Crystal & Space group & Method & Result \\
\hline
monoclinic Sc₅TeSe₅ & #12 & DFT-r2SCAN & electrons per atom (filled shells, Se 4p) 4.8; band centre from the Fermi level (filled shells, Se 4p) -4.35 eV \\
YZr6Sn4 & R-3m & DFT-r2SCAN & electrons per atom (filled shells, Sn 5p) 3.0; band centre from the Fermi level (filled shells, Sn 5p) -2.43 eV \\
monoclinic W₃V₂Nb & #12 & DFT-r2SCAN & electrons per atom (filled shells, Nb 4d) 4.4; band centre from the Fermi level (filled shells, Nb 4d) -2.04 eV; electrons per atom (filled shells, V 3d) 3.9; band centre from the Fermi level (filled shells, V 3d) -1.34 eV; electrons per atom (filled shells, W 5d) 5.0; band centre from the Fermi level (filled shells, W 5d) -2.48 eV \\
orthorhombic Sn₂ZnIr₂RhY₃ & #38 & DFT-r2SCAN & electrons per atom (filled shells, Zn 3d) 10; band centre from the Fermi level (filled shells, Zn 3d) -7.07 eV; electrons per atom (filled shells, Sn 5s) 1.3; band centre from the Fermi level (filled shells, Sn 5s) -8.01 eV; electrons per atom (filled shells, Sn 5p) 2.8; band centre from the Fermi level (filled shells, Sn 5p) -3.20 eV \\
monoclinic Zr₂MgNa₂Se₆ & #12 & r²SCAN+rVV10 & electrons per atom (filled shells, Zr 4d) 2.6; electrons per atom (filled shells, Se 4p) 4.9; band centre from the valence band top (filled shells, Se 4p) -2.17 eV \\
monoclinic VSrCsI₆ & #5 & r²SCAN+U+rVV10 & electrons per atom (filled shells, Cs 5p) 6.0; band centre from the valence band top (filled shells, Cs 5p) -7.30 eV; electrons per atom (filled shells, V 3d) 3.5; band centre from the valence band top (filled shells, V 3d) -1.52 eV; electrons per atom (filled shells, I 5p) 5.5; band centre from the valence band top (filled shells, I 5p) -1.20 eV \\
Zr2GaSi & P21/m & DFT-r2SCAN & electrons per atom (filled shells, Si 3p) 2.9; band centre from the Fermi level (filled shells, Si 3p) -3.14 eV \\
PdInBi & Cmcm & r²SCAN+rVV10 & electrons per atom (filled shells, Pd 4d) 9.4; band centre from the Fermi level (filled shells, Pd 4d) -3.25 eV; electrons per atom (filled shells, In 5s) 1.1; band centre from the Fermi level (filled shells, In 5s) -6.14 eV; electrons per atom (filled shells, In 5p) 2.0; band centre from the Fermi level (filled shells, In 5p) -3.68 eV \\
tetragonal ZnCu₂La₃ & #123 & DFT-r2SCAN & electrons per atom (filled shells, Zn 3d) 9.9; band centre from the Fermi level (filled shells, Zn 3d) -7.20 eV \\
monoclinic Ga₃Cr₄Nb₂C₃ & #15 & DFT-r2SCAN & electrons per atom (filled shells, Ga 4p) 2.3; band centre from the Fermi level (filled shells, Ga 4p) -3.91 eV; electrons per atom (filled shells, C 2p) 3.2; band centre from the Fermi level (filled shells, C 2p) -4.98 eV \\
trigonal MoScBiO₆ & #163 & DFT-r2SCAN & electrons per atom (filled shells, Bi 6s) 1.8; band centre from the valence band top (filled shells, Bi 6s) -8.76 eV; electrons per atom (filled shells, Bi 6p) 1.1; band centre from the valence band top (filled shells, Bi 6p) -4.82 eV; electrons per atom (filled shells, Sc 3d) 1.2; band centre from the valence band top (filled shells, Sc 3d) -3.80 eV \\
monoclinic PdNi₃Ti₂ZrAs₄ & #6 & DFT-r2SCAN & electrons per atom (filled shells, Zr 4d) 3.2; band centre from the Fermi level (filled shells, Zr 4d) -3.10 eV; electrons per atom (filled shells, Ti 3d) 2.9; band centre from the Fermi level (filled shells, Ti 3d) -2.29 eV; electrons per atom (filled shells, Ni 3d) 8.9; band centre from the Fermi level (filled shells, Ni 3d) -2.27 eV \\